Formula, Space group, Functional, Result, expt.
BeMoSiO6, P1, AFQMC on cohesion (with the RPA's size correction), E_coh (AFQMC) 5.90 eV/atom; relative correlation contribution to the cohesive energy 42 %, -
Al3SbAs2, Imm2, AFQMC on cohesion (with the RPA's size correction), E_coh (AFQMC) 3.75 eV/atom; relative correlation contribution to the cohesive energy 43 %, -
chalcopyrite zinc germanium diarsenide, -, AFQMC on cohesion (with the RPA's size correction), E_coh (AFQMC) 3.03 eV/atom; relative correlation contribution to the cohesive energy 56 %, -
MgZn2GaN3, R3m, AFQMC on cohesion (with the RPA's size correction), E_coh (AFQMC) 3.54 eV/atom, -
BaCuNbS4, I-4, AFQMC on cohesion (with the RPA's size correction), E_coh (AFQMC) 4.86 eV/atom; relative correlation contribution to the cohesive energy 45 %, -
K2Mg2TeO6, C2/m, AFQMC on cohesion (with the RPA's size correction), E_coh (AFQMC) 4.29 eV/atom; relative correlation contribution to the cohesive energy 44 %, -
zirconium titanate (ZrTiO4), P2/c, AFQMC on cohesion (with the RPA's size correction), E_coh (AFQMC) 7.08 eV/atom; relative correlation contribution to the cohesive energy 36 %, -
BC6N, R3m, AFQMC on cohesion (with the RPA's size correction), E_coh (AFQMC) 7.22 eV/atom; relative correlation contribution to the cohesive energy 31 %, -
SrO2, Immm, AFQMC on cohesion (with the RPA's size correction), E_coh (AFQMC) 4.48 eV/atom; relative correlation contribution to the cohesive energy 46 %, -
KLiO2, Cmme, AFQMC on cohesion (with the RPA's size correction), E_coh (AFQMC) 3.38 eV/atom; relative correlation contribution to the cohesive energy 51 %, -
Cs2SiP2, Ibam, AFQMC on cohesion (with the RPA's size correction), E_coh (AFQMC) 3.27 eV/atom; relative correlation contribution to the cohesive energy 48 %, -
AgIn(SeO4)2, C2/m, AFQMC on cohesion (with the RPA's size correction), E_coh (AFQMC) 3.64 eV/atom; relative correlation contribution to the cohesive energy 59 %, -
zinc-blende aluminum monophosphide, -, AFQMC on cohesion (with the RPA's size correction), E_coh (AFQMC) 4.32 eV/atom; relative correlation contribution to the cohesive energy 38 %, "cohesive energy 198 kcal/mol, or 4.29 eV per atom (zincblende)"
K2Mg3SiAs4, C222, AFQMC on cohesion (with the RPA's size correction), E_coh (AFQMC) 2.94 eV/atom; relative correlation contribution to the cohesive energy 46 %, -
BeB2O4, P21/m, AFQMC on cohesion (with the RPA's size correction), E_coh (AFQMC) 6.52 eV/atom; relative correlation contribution to the cohesive energy 26 %, -
B2O3, Pbcn, AFQMC on cohesion (with the RPA's size correction), E_coh (AFQMC) 6.62 eV/atom; relative correlation contribution to the cohesive energy 27 %, "B2O3 (phase not stated): cohesive energy 3145.7 kJ/mol (298 K, enthalpy of atomisation at 298.15 K)"
thortveitite-type indium pyrosilicate, -, AFQMC on cohesion (with the RPA's size correction), E_coh (AFQMC) 5.63 eV/atom; relative correlation contribution to the cohesive energy 34 %, -
lithium astatide (LiAt), Fm-3m, AFQMC on cohesion (with the RPA's size correction), E_coh (AFQMC) 2.78 eV/atom; relative correlation contribution to the cohesive energy 35 %, -
PbF2, Fm-3m, AFQMC on cohesion (with the RPA's size correction), E_coh (AFQMC) 4.18 eV/atom; relative correlation contribution to the cohesive energy 40 %, PbF2 (phase not stated): cohesive energy 244.2 kcal/mol
YSc3O6, R3, AFQMC on cohesion (with the RPA's size correction), E_coh (AFQMC) 7.12 eV/atom; relative correlation contribution to the cohesive energy 30 %, -
Mg3GaN3, C2/m, AFQMC on cohesion (with the RPA's size correction), E_coh (AFQMC) 4.01 eV/atom; relative correlation contribution to the cohesive energy 44 %, -
wurtzite BeS, P63mc, AFQMC on cohesion (with the RPA's size correction), E_coh (AFQMC) 4.58 eV/atom; relative correlation contribution to the cohesive energy 27 %, "BeS (zincblende, F-43m): cohesive energy 200.8 kcal/mol, or 4.354 eV per atom"
BaCdPF, P63mc, AFQMC on cohesion (with the RPA's size correction), E_coh (AFQMC) 3.72 eV/atom; relative correlation contribution to the cohesive energy 35 %, -
Mg3MoO6, R3, AFQMC on cohesion (with the RPA's size correction), E_coh (AFQMC) 5.36 eV/atom; relative correlation contribution to the cohesive energy 43 %, -